{"compound": "Mg₂CdZnS₄", "space_group": "I4̄2m, no. 121", "system": "Ag_Cd defect, on 1 of 5 sublattice sites", "method": "DFT-r2SCAN", "substitution energy [eV]": 2.41}
{"compound": "Bi₂Sn₃As₆", "space_group": "Cm, no. 8", "system": "substitutional vanadium impurity at the tin site (site 3 of 3), on 1 of 9 sublattice sites", "method": "SOGGA", "remark": "doubtful: it includes the strain energy of another functional's geometry", "substitution energy [eV]": 1.00}
{"compound": "Ag₇Sn", "space_group": "Fm3̄m, no. 225", "system": "Ge_Sn defect, on 1 of 4 sublattice sites", "method": "DFT-r2SCAN", "substitution energy [eV]": 0.46}
{"compound": "Pd₂₀Te₇", "space_group": "R3̄, no. 148", "system": "Se_Te defect (12-fold site), on 1 of 14 sublattice sites", "method": "DFT-HSE06", "remark": "doubtful: it includes the strain energy of another functional's geometry", "substitution energy [eV]": 1.04}
{"compound": "Ge₈SSe₃Te₄", "space_group": "Pm, no. 6", "system": "As_Te defect (site 4 of 4), on 1 of 8 sublattice sites", "method": "MACE-MPA-0 (machine-learned potential)", "remark": "doubtful: it includes the strain energy of another functional's geometry", "substitution energy [eV]": 0.63}
{"compound": "ZnP₂O₄H₄", "space_group": "Pmma, no. 51", "system": "Cl_O defect (2-fold site), on 1 of 16 sublattice sites", "method": "optB88-vdW", "remark": "doubtful: it includes the strain energy of another functional's geometry", "substitution energy [eV]": 4.39}
{"compound": "In₄Al₃P₃As₄", "space_group": "Cm, no. 8", "system": "Ge_Al defect (site 2 of 3), on 1 of 9 sublattice sites", "method": "DFT-PBEsol", "substitution energy [eV]": 1.54}
{"compound": "Al₂BP₂As", "space_group": "P3m1, no. 156", "system": "Pb_Al defect (site 4 of 4), on 1 of 16 sublattice sites", "method": "DFT (LDA)", "remark": "doubtful: it includes the strain energy of another functional's geometry", "substitution energy [eV]": 2.70}
{"compound": "Sr₂SnO₄", "space_group": "Cmce, no. 64", "system": "Zr_Sr defect, on 1 of 8 sublattice sites", "method": "DFT-HSE06", "substitution energy [eV]": 0.39}
{"compound": "SnSe", "space_group": "I4/m, no. 87", "system": "Al_Sn defect, on 1 of 12 sublattice sites", "method": "SevenNet-0 (machine-learned potential)", "substitution energy [eV]": -0.78}
{"compound": "Ta₂Mo₃", "space_group": "I4/mmm, no. 139", "system": "substitutional vanadium impurity at the molybdenum site (14-fold site), on 1 of 15 sublattice sites", "method": "r2SCAN+SOC", "substitution energy [eV]": 0.23}
{"compound": "Ag₂HgSnSTe₃", "space_group": "Cm, no. 8", "system": "Pb_Sn defect, on 1 of 4 sublattice sites", "method": "MS-B86bl", "remark": "doubtful: it includes the strain energy of another functional's geometry", "substitution energy [eV]": 0.51}
{"compound": "Y₆PAs₅", "space_group": "C2/m, no. 12", "system": "Sr_Y defect (site 1 of 2), on 1 of 18 sublattice sites", "method": "DFT-HSE06", "substitution energy [eV]": 1.97}
{"compound": "TiNb₅C₂N₄", "space_group": "P1, no. 1", "system": "O_C defect (next to 6 Nb), on 1 of 8 sublattice sites", "method": "MACE-MPA-0 (machine-learned potential)", "substitution energy [eV]": -1.95}
{"compound": "Zr₂GaC", "space_group": "R3m, no. 160", "system": "Ge_Ga defect, on 1 of 7 sublattice sites", "method": "vdW-DF2", "remark": "doubtful: it includes the strain energy of another functional's geometry", "substitution energy [eV]": -0.23}
{"compound": "Co₂AlSi₂", "space_group": "P3̄m1, no. 164", "system": "As_Si defect, on 1 of 18 sublattice sites", "method": "DFT-PBEsol", "substitution energy [eV]": 1.04}
{"compound": "Hf₃Zr₃NbN₈", "space_group": "R3̄m, no. 166", "system": "Pb_Zr defect, on 1 of 6 sublattice sites", "method": "DFT-PBEsol", "substitution energy [eV]": 6.86}
{"compound": "ordered In₀.₅Ga₀.₅Se", "space_group": "P6̄m2, no. 187", "system": "Mg_Ga defect (next to 1 In and 3 Se), on 1 of 12 sublattice sites", "method": "SevenNet-l3i5+D3(BJ) (machine-learned potential)", "substitution energy [eV]": -0.32}
{"compound": "InGa₃Se₃S", "space_group": "R3m, no. 160", "system": "Al_Ga defect (next to 1 Ga and 3 S), on 1 of 12 sublattice sites", "method": "r2SCAN+D3(BJ)-ATM+SOC", "remark": "doubtful: it includes the strain energy of another functional's geometry", "substitution energy [eV]": -0.54}
{"compound": "thortveitite (Sc₂Si₂O₇)", "space_group": "C2/m, no. 12", "system": "Fe_Sc defect, on 1 of 8 sublattice sites", "method": "DFT-r2SCAN", "substitution energy [eV]": 6.16}
{"compound": "HfZrMoN₃", "space_group": "P6₃mc, no. 186", "system": "Sn_Mo defect, on 1 of 8 sublattice sites", "method": "DFT-r2SCAN", "substitution energy [eV]": 2.89}
{"compound": "Pd₅AuAs", "space_group": "P4/mmm, no. 123", "system": "Pt_Pd defect (11-fold site), on 1 of 20 sublattice sites", "method": "DFT-r2SCAN", "substitution energy [eV]": 0.21}
{"compound": "Sn₂Ge₃STe₄", "space_group": "Cm, no. 8", "system": "Li_Ge defect (6-fold site), on 1 of 9 sublattice sites", "method": "DFT-HSE06", "substitution energy [eV]": -1.60}
{"compound": "Ti3RuCoCu", "space_group": "P4mm", "system": "W substituting for Ti (next to 4 Co, 4 Ru and 6 Ti), 1 in 12", "method": "DFT-PBEsol", "substitution energy [eV]": 1.62}
{"compound": "Pt₂In₃", "space_group": "P3̄m1, no. 164", "system": "Na_In defect (6-fold site), on 1 of 18 sublattice sites", "method": "DFT-PBEsol", "remark": "doubtful", "substitution energy [eV]": 0.37}
{"compound": "TaMoS₂Se₂", "space_group": "P3m1, no. 156", "system": "Sb_Se defect (site 1 of 4), on 1 of 12 sublattice sites", "method": "r2SCAN+D3(BJ)", "substitution energy [eV]": 2.06}
{"compound": "Ga₅Al₂Sb₇", "space_group": "Cm, no. 8", "system": "In_Ga defect (site 5 of 5), on 1 of 15 sublattice sites", "method": "MACE-MPA-0+D3(BJ) (machine-learned potential)", "substitution energy [eV]": 0.21}
{"compound": "GaAl₄PAs₄", "space_group": "P1, no. 1", "system": "Si_As defect (site 4 of 4), on 1 of 12 sublattice sites", "method": "DFT-r2SCAN", "remark": "doubtful", "substitution energy [eV]": 2.50}
{"compound": "Sc₃IrGa₃", "space_group": "C2/m, no. 12", "system": "Hg_Ga defect (next to 1 Ga and 3 Ir), on 1 of 18 sublattice sites", "method": "DFT-r2SCAN", "substitution energy [eV]": 1.30}
{"compound": "RbKPdBr₄", "space_group": "Pmmm, no. 47", "system": "Cl_Br defect, on 1 of 16 sublattice sites", "method": "SevenNet-l3i5 (machine-learned potential)", "substitution energy [eV]": -0.25}
{"compound": "W₃MoSe₆Te₂", "space_group": "Cm, no. 8", "system": "Cl_Te defect, on 1 of 4 sublattice sites", "method": "DFT (LDA)", "remark": "doubtful: it includes the strain energy of another functional's geometry", "substitution energy [eV]": -0.38}
{"compound": "WFeCo₂", "space_group": "P4/mmm, no. 123", "system": "Cu_Fe defect, on 1 of 8 sublattice sites", "method": "DFT-HSE06", "substitution energy [eV]": -0.04}